Computed values

According to SCAN, orthorhombic CuAg2F4 [Cmce] (biaxially strained by +1% in the (001) plane) has a largest spin moment on one atom of 0.742 μB.

At the r2SCAN+SOC level, EuCuSF [P4/nmm] shows a largest spin moment on one atom of 6.536 μB and a largest orbital moment on one atom, in size of 0.086 μB.

At the r²SCAN level, LaCrCl2F4 [I4/mmm] (spins alternating (001) planes) shows a largest spin moment on one atom of 2.538 μB and an energy relative to the ferromagnetic start of 1.38 meV per Cr atom.

According to MN15-L, monoclinic TaTiO4 [P2/c] has a largest spin moment on one atom of 0.829 μB.

According to r²SCAN, orthorhombic PdCo2SiO4 [Fmm2] (biaxially strained by +1.5% in the (001) plane) has a largest spin moment on one atom of 2.545 μB, an energy relative to the unstrained cell of 2.281 meV/atom and a mean in-plane stress, positive in tension of 2.141 GPa.

At the mBJ level, rhombohedral IrRbF6 [R-3m] shows a largest spin moment on one atom of 1.514 μB.

According to GGA-PBEsol, cubic LaCoO3 [Pm-3m] (remark: doubtful) has a largest spin moment on one atom of 1.370 μB.

At the r²SCAN level, monoclinic Sn7Fe7F34 [C2/m] (remark: not the ground state) shows a largest spin moment on one atom of 4.091 μB.

At the HISS level, orthorhombic VLaSrO4 [Fmm2] shows a largest spin moment on one atom of 1.602 μB.

According to GGA-PBEsol, monoclinic FeSbO4 [C2] has a largest spin moment on one atom of 3.801 μB.

According to HSE, monoclinic CrSn2Te6 [C2/m] has a largest spin moment on one atom of 3.322 μB.

At the DFT-LDA level, rhombohedral FeTlCl6 [R-3] shows a largest spin moment on one atom of 3.568 μB.

According to SCAN, monoclinic C10H24N2NiO6 [C2] (at 2 gigapascals) has a largest spin moment on one atom of 1.676 μB.

At the rVV10+U level, monoclinic NiMg2SrF8 [P2/m] (120-degree spiral spin configuration) shows a largest spin moment on one atom of 1.769 μB and an energy relative to the parallel start of -0.437 meV per Ni atom.

According to MS-B86bl, rhombohedral MnK2GeF6 [R-3] (biaxially strained by +2% in the (0001) plane) has a largest spin moment on one atom of 4.600 μB.

According to HSE, LiLa2FeO6 [R-3] (+1.5% uniaxial strain along [0001]) (remark: not the ground state) has a largest spin moment on one atom of 2.719 μB, an energy relative to the unstrained cell of 1.701 meV/atom and a uniaxial stress, positive in tension of 3.227 GPa.